Formula, Symmetry, System, Method, Remark, Result
SnAgAu2, "P4/mmm, tetragonal", -, r²SCAN, -, "near-Fermi-level density of states (DOS, window half-width ≈ 0.2 eV) 0.269 states/eV per atom; average Fermi velocity 10.42 10⁵ m/s; Hill-averaged shear modulus GH 21.64 GPa; Young's modulus (Voigt–Reuss–Hill average) 60.63 GPa; C11 109.4 GPa; C12 94.79 GPa"
YTe (yttrium monotelluride), "P-6m2, hexagonal", -, SCAN, -, "near-Fermi-level density of states (DOS, window half-width ≈ 0.2 eV) 1.295 states/eV per atom; average Fermi velocity 2.829 10⁵ m/s"
Al2B3N4As, "Imm2, orthorhombic", -, LDA, -, "near-Fermi-level density of states (DOS, window half-width ≈ 0.2 eV) 0.103 states/eV per atom"
Mn2P (dimanganese phosphide), "P63/mmc, hexagonal", -, TM, -, "near-Fermi-level density of states (DOS, window half-width ≈ 0.2 eV) 0.834 states/eV per atom"
Al2Pt2Lu, "P4/nmm, tetragonal", -, WC, -, "near-Fermi-level density of states (DOS, window half-width ≈ 0.2 eV) 0.466 states/eV per atom"
Mn2Pd3Fe3, "Pmmm, orthorhombic", under biaxial strain of +0.8% in the (001) plane, PBEsol, not the ground state, "near-Fermi-level density of states (DOS, window half-width ≈ 0.2 eV) 1.067 states/eV per atom; spin polarisation in the vicinity of the Fermi level -53.40 %; highest spin magnetic moment among all atomic sites 3.492 Bohr magnetons; strain energy Es 1.162 meV per atom; ⟨σ∥⟩ (tension positive) 1.534 GPa"
Al4NiCo2Ru, "P4/mmm, tetragonal", under biaxial strain of -2.4% in the (100) plane, PBEsol, -, "near-Fermi-level density of states (DOS, window half-width ≈ 0.2 eV) 0.472 states/eV per atom; highest spin magnetic moment among all atomic sites 0.000 Bohr magnetons; strain energy Es 13.74 meV per atom; ⟨σ∥⟩ (tension positive) -7.657 GPa"
AgLuP2, "P4/nmm, tetragonal", in the unit cell of LuCuP2, HSE06, -, "near-Fermi-level density of states (DOS, window half-width ≈ 0.2 eV) 0.163 states/eV per atom"
Co2BaSi, "P63/mmc, hexagonal", under biaxial strain of -3.6% in the (0001) plane, LDA, -, "near-Fermi-level density of states (DOS, window half-width ≈ 0.2 eV) 1.112 states/eV per atom; highest spin magnetic moment among all atomic sites 0.000 Bohr magnetons"
TaPtS4, P2/m, at 1 GPa, vdW-DF-cx, -, "near-Fermi-level density of states (DOS, window half-width ≈ 0.2 eV) 0.539 states/eV per atom"
Mo3C2, "P4/mbm, tetragonal", -, PBEsol, -, "near-Fermi-level density of states (DOS, window half-width ≈ 0.2 eV) 0.621 states/eV per atom"
Mn2CoInN, P4/mmm, -2% biaxial strain in the (001) plane, LDA+SOC, -, "near-Fermi-level density of states (DOS, window half-width ≈ 0.2 eV) 0.941 states/eV per atom; highest spin magnetic moment among all atomic sites 1.318 Bohr magnetons; highest atom-resolved orbital moment mL in absolute value 0.009 Bohr magnetons"
NiPtCoSi3, "Pmm2, orthorhombic", -3.6% [100] uniaxial strain, LDA, -, "near-Fermi-level density of states (DOS, window half-width ≈ 0.2 eV) 0.551 states/eV per atom"
Ti4Zr2GeAs2, "Amm2, orthorhombic", under an applied pressure of 1.5 GPa, WC, -, "near-Fermi-level density of states (DOS, window half-width ≈ 0.2 eV) 0.540 states/eV per atom"
ZnCu2Pt2, "R-3m, rhombohedral", -, PBEsol, -, "near-Fermi-level density of states (DOS, window half-width ≈ 0.2 eV) 0.456 states/eV per atom"
Pd5V, "Cmmm, orthorhombic", under biaxial strain of -0.8% in the (100) plane, SOGGA, -, "near-Fermi-level density of states (DOS, window half-width ≈ 0.2 eV) 1.017 states/eV per atom; spin polarisation in the vicinity of the Fermi level 18.75 %; highest spin magnetic moment among all atomic sites 0.392 Bohr magnetons; strain energy Es 1.400 meV per atom; ⟨σ∥⟩ (tension positive) -2.018 GPa"
AuNaTe2, "C2/m, monoclinic", -, r²SCAN, -, "near-Fermi-level density of states (DOS, window half-width ≈ 0.2 eV) 0.161 states/eV per atom; average Fermi velocity 8.440 10⁵ m/s"
GeSn6C, "R3m, rhombohedral", under an applied pressure of 4 GPa, PBEsol, -, "near-Fermi-level density of states (DOS, window half-width ≈ 0.2 eV) 0.337 states/eV per atom"
Al4NiRh3, "P4/mmm, tetragonal", -, MS1, -, "near-Fermi-level density of states (DOS, window half-width ≈ 0.2 eV) 0.335 states/eV per atom"
GaIn3Pt4Ba2, "P-4m2, tetragonal", -, LDA, doubtful, "near-Fermi-level density of states (DOS, window half-width ≈ 0.2 eV) 0.614 states/eV per atom"
CdAu4Hf, "C2/m, monoclinic", -, r²SCAN, -, "near-Fermi-level density of states (DOS, window half-width ≈ 0.2 eV) 0.307 states/eV per atom; Hill-averaged shear modulus GH 37.80 GPa; Young's modulus (Voigt–Reuss–Hill average) 103.6 GPa; Hill-averaged Poisson ratio 0.370; longitudinal wave speed cL in a polycrystal 3.372 km s⁻¹; isotropic aggregate VS 1.532 km s⁻¹"
Cr2TiHf3Si4, "Amm2, orthorhombic", -1% [100] uniaxial strain, r²SCAN, -, "near-Fermi-level density of states (DOS, window half-width ≈ 0.2 eV) 0.433 states/eV per atom; strain energy Es 0.966 meV per atom; σ (uniaxial, tension positive) -2.038 GPa"
AgRbBr3, "I4/m, tetragonal", "+3% uniaxial deformation along [100], cell otherwise fixed", HSE06, -, "near-Fermi-level density of states (DOS, window half-width ≈ 0.2 eV) 0.160 states/eV per atom"
CuCoTi2, "P4/mmm, tetragonal", -, r²SCAN, doubtful, "near-Fermi-level density of states (DOS, window half-width ≈ 0.2 eV) 0.620 states/eV per atom; average Fermi velocity 3.297 10⁵ m/s; highest spin magnetic moment among all atomic sites 1.529 Bohr magnetons"